DFT results

Compound, Space group, Case, Functional, Remark, Result
cleavage of the Ge–Ge bond in GeHF₂-GeH₃ (Ge cluster model) by F⁻ in aqueous solution, -, "explicit solvation by 3 further H2O, 1 mol dm⁻³ etchant, by an associative mechanism", ωB97M-V/SMD//B3LYP-D4, "this method missed its lab check; the change with temperature is unreliable; B3LYP-D4 and ωB97M-V disagree, so the saddle may be misplaced; ωB97M-V's barriers for Ge and SiGe are far above those from measured etch rates", "overall free-energy barrier ΔG‡ (80 °C, largest climb from the reactants or any earlier minimum) 136.1 kJ mol⁻¹; log10 of the reaction rate per bond in 1/s from the Eyring equation at 80 °C with 1 M etchant -7.3"
amorphous InGaZnO4, -, "O atom (bonded to 2 In and 1 Ga; 3.97 Å from the defect) at interstitial H (charge -1; as H on metal; nearest metals Zn at 1.7 Å, In at 1.8 Å, Zn at 2.8 Å, In at 2.8 Å and Ga at 2.9 Å)", LAK on r2SCAN geometries, such values missed their lab check; a learned potential made the glass; usually not the lowest form at this charge, ¹⁷O quadrupole coupling constant (C_Q) 5.40 MHz
Cu, Fm-3m, "cleavage through a sheet of S on Cu sites in the (111) plane, 4.52 S per nm² or 1 per 4 primitive cells of the plane, neutral cell, cut between atomic planes 2.06 Å apart", r2SCAN, not checked against measurements, rigid ΔW_sep per S atom (doped minus pure crystal) -1.38 eV; critical cleavage stress σc for rigid separation 15.1 GPa; relative change in cohesive strength (peak traction) vs. the pure crystal -32.2 %
4H-silicon carbide, -, "H interstitial paired with a substitutional O impurity at the C site, 4H polytype, charge 0, spin 1/2, on the quasi-cubic site of C, about C1 symmetry, nucleus: Si with 1 H at 1.74 Å and 3 C at 1.86 to 1.89 Å, with the most spin", HSE06, this charge is never the stable one, N↑ − N↓ in the atom's Voronoi cell 0.304 electrons; s-orbital spin population in the atom's PAW sphere 0.049 electrons; site-projected net spin of p character (PAW sphere) 0.149 electrons; atomic d spin population ρd (PAW sphere) -0.001 electrons